a collision-limit estimate on r2SCAN-D4//PBE0-D3(BJ) with Lindemann falloff run on gas-phase reaction SiBr(CH3)3 → Si(CH3)3 + Br (remark: not checked against measurements) finished: upper bound on the rate constant as log10(k/s⁻¹), 300 °C, 100 Pa N2 = -20.4
a collision-limit estimate on CCSD(T)//PBE0-D3(BJ) with Lindemann falloff run on the gas-phase reaction O3 → O2 + O (remark: not checked against measurements; the program warned about an electronic state) finished: upper bound on the rate constant as log10(k/s⁻¹), 300 °C, 100 Pa N2 = -0.3
a collision-limit estimate on ωB97M-V//PBE0-D3(BJ) with Lindemann falloff run on gas-phase reaction Al(CH3CH(CH2)CH3)2(acac) → Al(CH3CH(CH2)CH3)(acac) + CH3CH(CH2)CH3, acac: acetylacetonate (remark: not checked against measurements) finished: upper bound on the rate constant as log10(k/s⁻¹), 300 °C, 100 Pa N2 = -7.8
a collision-limit estimate on ωB97M(2)//PBE0-D3(BJ) with Lindemann falloff run on gas-phase reaction BHF2 → BF2 + H (remark: not checked against measurements) finished: upper bound on the rate constant as log10(k/s⁻¹), 300 °C, 100 Pa N2 = -28.9
a collision-limit estimate on CCSD(T)//PBE0-D3(BJ) with Lindemann falloff run on the gas-phase reaction ZrCl4 → ZrCl3 + Cl (remark: not checked against measurements) finished: upper bound on the rate constant as log10(k/s⁻¹), 300 °C, 100 Pa N2 = -25.7
a collision-limit estimate on PBE0-D3(BJ) with Lindemann falloff run on gas-phase reaction Al(CH3CH(CH2)CH3)Cl2 → Al(CH3CHCH2)Cl2 + CH3 (remark: not checked against measurements) finished: upper bound on the rate constant as log10(k/s⁻¹), 300 °C, 100 Pa N2 = -9.8
a collision-limit estimate on r2SCAN-D4//PBE0-D3(BJ) with Lindemann falloff run on gas-phase reaction Al(N(CH3)2)2(CH3O) → Al(N(CH3)2)2 + CH3O (remark: not checked against measurements) finished: upper bound on the rate constant as log10(k/s⁻¹), 300 °C, 100 Pa N2 = -21.9
a collision-limit estimate on ωB97M-V//PBE0-D3(BJ) with Lindemann falloff run on gas-phase reaction WOI3 → WI3 + O (remark: not checked against measurements) finished: upper bound on the rate constant as log10(k/s⁻¹), 300 °C, 100 Pa N2 = -43.6
a collision-limit estimate on ωB97M-V//PBE0-D3(BJ) with Lindemann falloff run on gas-phase reaction Al(CH3)I2 → Al(CH3)I + I (remark: not checked against measurements) finished: upper bound on the rate constant as log10(k/s⁻¹), 300 °C, 100 Pa N2 = -13.7
a collision-limit estimate on ωB97M(2)//PBE0-D3(BJ) with Lindemann falloff run on gas-phase reaction Ir(MeCp)(chd) → Ir(chd) + MeCp, chd: 1,3-cyclohexadiene (remark: not checked against measurements) finished: upper bound on the rate constant as log10(k/s⁻¹), 300 °C, 100 Pa N2 = -29.5
a collision-limit estimate on CCSD(T)//PBE0-D3(BJ) with Lindemann falloff run on gas-phase reaction Al(iPr-amd)Cl2 → Al(iPr-amd)Cl + Cl, iPr-amd: N,N'-diisopropylacetamidinate (remark: not checked against measurements) finished: upper bound on the rate constant as log10(k/s⁻¹), 300 °C, 100 Pa N2 = -30.0
a collision-limit estimate on r2SCAN-D4//PBE0-D3(BJ) with Lindemann falloff run on gas-phase reaction MoO2Br2 → MoO2Br + Br (remark: not checked against measurements) finished: upper bound on the rate constant as log10(k/s⁻¹), 300 °C, 100 Pa N2 = -17.5
a collision-limit estimate on ωB97M(2)//PBE0-D3(BJ) with Lindemann falloff run on gas-phase reaction HfF3 → HfF2 + F (remark: not checked against measurements) finished: upper bound on the rate constant as log10(k/s⁻¹), 300 °C, 100 Pa N2 = -44.0
a collision-limit estimate on ωB97M(2)//PBE0-D3(BJ) with Lindemann falloff run on gas-phase reaction Ru(CO)4 → Ru(CO)3 + CO (remark: not checked against measurements) finished: upper bound on the rate constant as log10(k/s⁻¹), 300 °C, 100 Pa N2 = 1.6
a collision-limit estimate on ωB97M(2)//PBE0-D3(BJ) with Lindemann falloff run on the gas-phase reaction CH2CHCCH → CH2CCCH + H (remark: not checked against measurements) finished: upper bound on the rate constant as log10(k/s⁻¹), 300 °C, 100 Pa N2 = -21.7
a collision-limit estimate on r2SCAN-D4//PBE0-D3(BJ) with Lindemann falloff run on the gas-phase reaction CF3C(O)CCOH → CF3C(O)CCO + H (remark: not checked against measurements) finished: upper bound on the rate constant as log10(k/s⁻¹), 300 °C, 100 Pa N2 = -6.0
a collision-limit estimate on ωB97M(2)//PBE0-D3(BJ) with Lindemann falloff run on gas-phase reaction AlH2(dmap) → AlH2 + dmap, dmap: 1-dimethylamino-2-propoxide (remark: not checked against measurements) finished: upper bound on the rate constant as log10(k/s⁻¹), 300 °C, 100 Pa N2 = -33.2
a collision-limit estimate on CCSD(T)//PBE0-D3(BJ) with Lindemann falloff run on gas-phase reaction SiBr2(CH3)2 → SiBr(CH3)2 + Br (remark: not checked against measurements) finished: upper bound on the rate constant as log10(k/s⁻¹), 300 °C, 100 Pa N2 = -19.4
a collision-limit estimate on PBE0-D3(BJ) with Lindemann falloff run on gas-phase reaction cyclo[CH(CH(CH3)2)CH2CH2CH(CH3)CH2CH2] → cyclo[CH(CH3)CH2CH2CH(CHCH3)CH2CH2] + CH3 (remark: not checked against measurements) finished: upper bound on the rate constant as log10(k/s⁻¹), 300 °C, 100 Pa N2 = -11.3
a collision-limit estimate on r2SCAN-D4//PBE0-D3(BJ) with Lindemann falloff run on gas-phase reaction Al(N(CH3)2)Cl2 → Al(CH3NCH2)Cl2 + H (remark: not checked against measurements) finished: upper bound on the rate constant as log10(k/s⁻¹), 300 °C, 100 Pa N2 = -15.2
a collision-limit estimate on ωB97M(2)//PBE0-D3(BJ) with Lindemann falloff run on gas-phase reaction CH3C(CH2)OH → CH2C(CH2)OH + H (remark: not checked against measurements) finished: upper bound on the rate constant as log10(k/s⁻¹), 300 °C, 100 Pa N2 = -17.9
transition-state theory on CCSD(T)//PBE0-D3(BJ) with Lindemann falloff run on gas-phase reaction AlH2(CH3CH(CH3)O) → AlH3 + CH3C(CH3)O (remark: the same calculation in ωB97M-V missed its lab check on main-group rates; the saddle lies below the separated products) finished: upper bound on the rate constant as log10(k/s⁻¹), 300 °C, 100 Pa N2 = 0.4
a collision-limit estimate on ωB97M(2)//PBE0-D3(BJ) with Lindemann falloff run on the gas-phase reaction RuCp2 → Ru(cyclo[CCHCHCHCH])Cp + H (remark: not checked against measurements) finished: upper bound on the rate constant as log10(k/s⁻¹), 300 °C, 100 Pa N2 = -25.8
a collision-limit estimate on CCSD(T)//PBE0-D3(BJ) with Lindemann falloff run on gas-phase reaction NbBr3 → NbBr2 + Br (remark: not checked against measurements) finished: upper bound on the rate constant as log10(k/s⁻¹), 300 °C, 100 Pa N2 = -18.2
transition-state theory on ωB97M(2)//PBE0-D3(BJ) with Lindemann falloff run on gas-phase reaction Ni(CH2CHCH2)Cp → NiHCp + CH2CCH2 (remark: the same calculation in ωB97M-V missed its lab check on main-group rates; the saddle lies below the separated products; far from the other functionals; a bond opens before this saddle, over an unknown barrier; the products need a change of spin) finished: upper bound on the rate constant as log10(k/s⁻¹), 300 °C, 100 Pa N2 = -15.6
a collision-limit estimate on CCSD(T)//PBE0-D3(BJ) with Lindemann falloff run on the gas-phase reaction HCl → Cl + H (remark: not checked against measurements) finished: upper bound on the rate constant as log10(k/s⁻¹), 300 °C, 100 Pa N2 = -31.6
a collision-limit estimate on ωB97M(2)//PBE0-D3(BJ) with Lindemann falloff run on gas-phase reaction CH3NHCN → CH3NCN + H (remark: not checked against measurements) finished: upper bound on the rate constant as log10(k/s⁻¹), 300 °C, 100 Pa N2 = -18.6
a collision-limit estimate on PBE0-D3(BJ) with Lindemann falloff run on the gas-phase reaction CH2CHCHCCCH2 → CH2CHCCCCH2 + H (remark: not checked against measurements) finished: upper bound on the rate constant as log10(k/s⁻¹), 300 °C, 100 Pa N2 = -14.9
a collision-limit estimate on ωB97M(2)//PBE0-D3(BJ) with Lindemann falloff run on gas-phase reaction Al(dmap)(CH3)2 → Al(dmap)(CH3) + CH3, dmap: 1-dimethylamino-2-propoxide (remark: not checked against measurements) finished: upper bound on the rate constant as log10(k/s⁻¹), 300 °C, 100 Pa N2 = -15.2
a collision-limit estimate on PBE0-D3(BJ) with Lindemann falloff run on gas-phase reaction CH3CH(CH3)CHC(CH3)CH3 → CH3C(CH3)CHC(CH3)CH3 + H (remark: not checked against measurements) finished: upper bound on the rate constant as log10(k/s⁻¹), 300 °C, 100 Pa N2 = -13.2
a collision-limit estimate on ωB97M(2)//PBE0-D3(BJ) with Lindemann falloff run on gas-phase reaction HfF4 → HfF3 + F (remark: not checked against measurements) finished: upper bound on the rate constant as log10(k/s⁻¹), 300 °C, 100 Pa N2 = -42.7
a collision-limit estimate on ωB97M(2)//PBE0-D3(BJ) with Lindemann falloff run on gas-phase reaction Co(tmeda)Cl2 → Co(tmeda)Cl + Cl, tmeda: tetramethylethylenediamine (remark: not checked against measurements) finished: upper bound on the rate constant as log10(k/s⁻¹), 300 °C, 100 Pa N2 = -18.5